HfTe (P-6m2, hexagonal)
functional: r2SCAN
density: 10.84 g/cm³
energy above competing phases: 42 meV/atom
cohesive energy: 5.08 eV/atom
states at Fermi level: 0.09 per eV per atom

C11b Zr2Cu
functional: r2SCAN
density: 7.05 g/cm³
energy above competing phases: -25 meV/atom
cohesive energy: 5.22 eV/atom
states at Fermi level: 0.53 per eV per atom

Ba2La3Si7 (P-62m, hexagonal)
functional: r2SCAN
density: 4.72 g/cm³
energy above competing phases: 14 meV/atom
cohesive energy: 4.71 eV/atom
states at Fermi level: 0.52 per eV per atom

Au5Sn2 (C2/m)
functional: r2SCAN
density: 13.76 g/cm³
energy above competing phases: 37 meV/atom
cohesive energy: 3.41 eV/atom
states at Fermi level: 0.30 per eV per atom